Calculated properties

We ran r²SCAN + dilute-defect thermodynamics with r²SCAN vibrations on an Al-on-Zr antisite in Al-Zr compound Al3Zr (space group I4/mmm, tetragonal) (D0_23 structure) (remark: not checked against measurements) and found that its log10 of the equilibrium defect concentration per lattice site at 400 °C in the stoichiometric crystal is -14.4, its log10 of the equilibrium defect concentration per lattice site at 400 °C with 0.2 at.% excess Al is -2.9 and its log10 of the equilibrium defect concentration per lattice site at 400 °C with 0.2 at.% excess Zr is -23.8. When a Si-on-vanadium antisite in vanadium silicide (VSi2) (space group P6222, hexagonal) is calculated with RPBE + dilute-defect thermodynamics with r²SCAN vibrations (remark: not checked against measurements), the log10 of the equilibrium defect concentration per lattice site at 400 °C in the stoichiometric crystal is -21.6, the log10 of the equilibrium defect concentration per lattice site at 400 °C with 0.2 at.% excess Si is -5.5 and the log10 of the equilibrium defect concentration per lattice site at 400 °C with 0.2 at.% excess V is -32.6.